First-principles data

When the neutral Va_{Cu} defect in cubic Cu4AuHf in #216 (24-atom cell) is calculated with optB86b-vdW, the electronic density of states near the Fermi level (within about 0.4 eV) is 0.415 states/eV per atom.

We ran TM on triclinic Zr5HfN5 in #2 and found that its electronic density of states near the Fermi level (within about 0.4 eV) is 0.383 states/eV per atom.

When the neutral Cu_{Rh} defect in tetragonal CuRhScSi2 in #119 (25-atom cell) is calculated with SCAN+rVV10, the electronic density of states near the Fermi level (within about 0.4 eV) is 0.477 states/eV per atom.

When the neutral Va_{Se} defect (site 1 of 4) in hexagonal MoW2TaSe8 in #187 (36-atom cell) is calculated with r²SCAN, the electronic density of states near the Fermi level (within about 0.4 eV) is 0.250 states/eV per atom.

We ran HSE12 on the Bi_{Sn} defect (next to 6 Ag and 6 Sn) in trigonal Sn3Ag5Pd4 in #156 (1 in 12) and found that its electronic density of states near the Fermi level (within about 0.4 eV) is 0.252 states/eV per atom.

When the In_{Ag} defect (7-fold site) in rhombohedral Ag8LaTe6 in #148 (1 in 16) is calculated with mBEEF, the electronic density of states near the Fermi level (within about 0.4 eV) is 0.154 states/eV per atom.

When the Nb_{V} defect (next to 8 V) in cubic RuV7 in #229 (1 in 28) is calculated with HSE06, the electronic density of states near the Fermi level (within about 0.4 eV) is 0.991 states/eV per atom.

When the N_{O} defect (next to 1 Ti) in tetragonal Ti2Sr3O6 in #139 (16.7% N) is calculated with HSE12s+SOC, the electronic density of states near the Fermi level (within about 0.4 eV) is 0.156 states/eV per atom.

We ran LDA on tetragonal YSi3 in #139 and found that its electronic density of states near the Fermi level (within about 0.4 eV) is 0.375 states/eV per atom.

We ran GGA-PBEsol on a neutral Ga vacancy (site 1 of 4) in Y2ScGa9 in P4/mmm (24-atom cell) and found that its electronic density of states near the Fermi level (within about 0.4 eV) is 0.380 states/eV per atom.

When cubic Al16Rh7Ti6 in #225 is calculated with HSE06, the electronic density of states near the Fermi level (within about 0.4 eV) is 0.400 states/eV per atom.

We ran GGA-PBEsol on the neutral Va_{Pd} defect (6-fold site) in tetragonal ZnPd7As2Te2 in #139 (24-atom cell) and found that its electronic density of states near the Fermi level (within about 0.4 eV) is 0.492 states/eV per atom.

When orthorhombic Pt4HfSr2Ge3 in #21 is calculated with r²SCAN+rVV10, the electronic density of states near the Fermi level (within about 0.4 eV) is 0.548 states/eV per atom.

We ran HISS on hexagonal ScSe in #194 and found that its electronic density of states near the Fermi level (within about 0.4 eV) is 0.365 states/eV per atom.

We ran r²SCAN on the neutral He_{i} defect in hexagonal Bi2Ta3S6 in #193 (44-atom cell) and found that its electronic density of states near the Fermi level (within about 0.4 eV) is 0.355 states/eV per atom.

We ran optPBE-vdW on the Se_{Sb} defect in monoclinic ordered AlAs0.5Sb0.5 in #12 (1 in 18) and found that its electronic density of states near the Fermi level (within about 0.4 eV) is 0.363 states/eV per atom.

When orthorhombic SnIr2LaSb in #67 is calculated with GGA-PBEsol, the electronic density of states near the Fermi level (within about 0.4 eV) is 0.622 states/eV per atom.

We ran HSE06 on the Se_{Te} defect in trigonal In3SbTe2 in #164 (1 in 8) and found that its electronic density of states near the Fermi level (within about 0.4 eV) is 0.281 states/eV per atom.

When tetragonal Ag3Pt in #139 is calculated with HSE06, the electronic density of states near the Fermi level (within about 0.4 eV) is 0.220 states/eV per atom.

We ran LDA on In6AlP3As4 in Cm and found that its electronic density of states near the Fermi level (within about 0.4 eV) is 0.463 states/eV per atom.

When rhombohedral Ni4SrO8 in #166 is calculated with vdW-DF2, the electronic density of states near the Fermi level (within about 0.4 eV) is 0.621 states/eV per atom, the spin polarisation in the vicinity of the Fermi level is 51.38 % and the highest spin magnetic moment among all atomic sites is 0.934 μ_B.

We ran GGA-PBEsol on the Ca_{Sr} defect in orthorhombic Al2InMgSr in #44 (1 in 9) and found that its electronic density of states near the Fermi level (within about 0.4 eV) is 0.302 states/eV per atom.

We ran MS1 on orthorhombic Pd5RuGeSi2 in #38 and found that its electronic density of states near the Fermi level (within about 0.4 eV) is 0.463 states/eV per atom.

We ran vdW-DF3-opt2 on the B_{C} defect (site 1 of 5) in trigonal WV5Ta4C5 in #156 (20% B) and found that its electronic density of states near the Fermi level (within about 0.4 eV) is 0.512 states/eV per atom.